With GGA-PBEsol, we obtain for the CdPbTe2(11-20) surface in R-3m (4.4 Å thin film) an ionization potential of 4.93 eV. With r²SCAN, we obtain for the (11-20) surface of Al2PAs in P3m1 (11.9 Å film) an ionization potential of 5.77 eV. With PW91, we obtain for the (110) face of niningerite (magnesium sulfide) (9.2 Å thin film) an ionization potential of 4.97 eV. Calculations on the ZnMgO2(11-20) surface in P3m1 (4.9 Å thin film) with GGA-PBE yield an ionization potential of 5.35 eV. Calculations on the (11-20) surface of Si2CGe in P3m1 (6.8 Å film) with GGA-PBEsol yield an ionization potential of 4.62 eV. Calculations on the AlAgSSe(010) surface in Cc (4.1 Å thin film) with r²SCAN yield an ionization potential of 6.34 eV. Calculations on a 2D form of MoSeTe in P-3m1 (3 monolayers) with GGA-PBE (remark: doubtful) yield an ionization potential of 4.20 eV. Calculations on the Mg4TeSe3(11-20) surface in R3m (10.8 Å thin film) with GGA-PBEsol yield an ionization potential of 5.70 eV. Calculations on the (110) surface of BeZnO2 in I-42d (7.6 Å film) with GGA-PBE yield an ionization potential of 6.25 eV. With rev-vdW-DF2, we obtain for a 2D form of Sn2SeTe in P21/m (2 monolayers) an ionization potential of 4.43 eV. Calculations on a 2D form of GaInSSe in R3m (4 monolayers) with PBE+D3(BJ) (remark: doubtful) yield an ionization potential of 4.48 eV. With PBE+D3, we obtain for the Zn2Cd2Se3Te(010) surface in Cm (6.3 Å thin film) an ionization potential of 5.59 eV. Calculations on the GaHgScO4(11-20) surface in R3m (8.3 Å thin film) with LDA yield an ionization potential of 6.45 eV. When GaAs (phase not stated) is measured, the ionisation energy is 5.47 eV (photothreshold). With HSE06@PBE, we obtain for the wurtzite gallium arsenide(10-10) surface in P63mc (10.3 Å thin film) an ionization potential of 5.25 eV. With GGA-PBEsol, we obtain for the Hg2CdTe3(010) surface in Imm2 (20.8 Å thin film) an ionization potential of 4.99 eV. Calculations on the LaCsNF(11-20) surface in R3m (7.7 Å thin film) with PBE0@PBE yield an ionization potential of 2.97 eV.